{"compound": "TaW3Mo4", "space_group": "Pmmm", "system": "on the lattice of TaNb3Mo4", "method": "AM05", "mean density of states in a window of roughly ±0.2 eV centred on EF [states/eV per atom]": 0.533}
{"compound": "In-Y-Au-Ag compound InYAuAg", "space_group": "F-43m, #216", "method": "mBEEF", "mean density of states in a window of roughly ±0.2 eV centred on EF [states/eV per atom]": 0.349}